Calculated properties

We ran PBEsol on PdNiSi [No. 216] and found that its density of states within about 0.2 eV of the Fermi level is 0.580 states/eV per atom, its mean Fermi velocity is 6.978 10⁵ m/s, its elastic constant C11 is 193.2 GPa, its elastic constant C12 is 164.8 GPa and its elastic constant C44 is -7.09 GPa.